Calculated properties

low-density amorphous InGaZnO4 (4.75 g/cm³), In atom (neighbours O at 2.08, 2.09 and 2.16 Å; nearest metal Ga at 3.32 Å; 2.11 Å from the defect) with the most spin in its sphere at an O vacancy (charge +1; the missing O was bonded to 2 In and 1 Zn; nearest metals In at 2.1 Å, Zn at 2.5 Å, In at 2.5 Å, Ga at 3.1 Å and Ga at 3.6 Å)
functional: r2SCAN meta-GGA
remark: a learned potential made the glass; this form is never the stable one in HSE06
l = 0 component of the spin population in the atom's PAW augmentation sphere: 0.164 electrons
p component of the local spin magnetization in the PAW sphere: 0.090 electrons
d-orbital spin population in the atom's PAW sphere: 0.000 electrons